## YbMg2Sb2 (P-3m1, trigonal), +0.75% biaxial strain in the (0001) plane
DFT (PBEsol) results
out-of-plane strain normal to (0001): -0.452 %

## ScInO3 (R32, rhombohedral), -4.5% biaxial strain in the (0001) plane
DFT (PBE) results
out-of-plane strain normal to (0001): 4.531 %

## Ga3AlP3As (R3m, rhombohedral), +1% biaxial strain in the (0001) plane
DFT (PBEsol) results
out-of-plane strain normal to (0001): -0.471 %

## CdZnTe2 (P3m1), +3% biaxial strain in the (0001) plane
DFT (PBEsol) results
out-of-plane strain normal to (0001): -1.884 %